## Al3Pt2SrBa (Cm, #8)
HSE06 results
longitudinal speed of sound in a polycrystal: 4.010 km/s
transverse speed of sound in a polycrystal: 2.201 km/s
elastic Debye temperature: 256.1 K

## RbKNaSb (F-43m)
PET-OMat-S (machine-learned potential) results
longitudinal speed of sound in a polycrystal: 2.641 km/s
transverse speed of sound in a polycrystal: 1.291 km/s
elastic Debye temperature: 130.9 K

## RuPtZnAl (F-43m)
PET-MAD-S 1.6 (machine-learned potential) results
longitudinal speed of sound in a polycrystal: 5.276 km/s
transverse speed of sound in a polycrystal: 2.948 km/s
elastic Debye temperature: 409.7 K

## Co2MnTa (Fm-3m, #225)
MACE-MPA-0 (machine-learned potential) results
longitudinal speed of sound in a polycrystal: 5.039 km/s
transverse speed of sound in a polycrystal: 2.335 km/s
elastic Debye temperature: 331.6 K

## Ta4Hf2Si3Ge (Amm2, #38)
PBEsol results
longitudinal speed of sound in a polycrystal: 5.347 km/s
transverse speed of sound in a polycrystal: 3.134 km/s
elastic Debye temperature: 408.7 K

## ZnCdSi2As4 (I-4)
PBEsol results
longitudinal speed of sound in a polycrystal: 4.963 km/s
transverse speed of sound in a polycrystal: 2.764 km/s
elastic Debye temperature: 324.3 K

## InAl2Cu9 (Immm, #71)
r2SCAN results
longitudinal speed of sound in a polycrystal: 4.933 km/s
transverse speed of sound in a polycrystal: 2.246 km/s
elastic Debye temperature: 323.4 K

## ScMo2Al3In (Fmm2)
HSE06 results
longitudinal speed of sound in a polycrystal: 6.569 km/s
transverse speed of sound in a polycrystal: 3.813 km/s
elastic Debye temperature: 487.9 K

## TiVLiSe4 (Cm, #8)
PBEsol results
longitudinal speed of sound in a polycrystal: 3.739 km/s
transverse speed of sound in a polycrystal: 2.222 km/s
elastic Debye temperature: 273.6 K

## GaIn3AsPSb2 (Amm2, #38)
GAM results
longitudinal speed of sound in a polycrystal: 3.756 km/s
transverse speed of sound in a polycrystal: 2.195 km/s
elastic Debye temperature: 228.8 K

## Ir5V2Nb (Amm2, #38)
PBEsol results
longitudinal speed of sound in a polycrystal: 5.647 km/s
transverse speed of sound in a polycrystal: 3.142 km/s
elastic Debye temperature: 431.3 K

## Co4Ni8Cu (C2/m)
PBEsol results
longitudinal speed of sound in a polycrystal: 6.335 km/s
transverse speed of sound in a polycrystal: 3.446 km/s
elastic Debye temperature: 523.4 K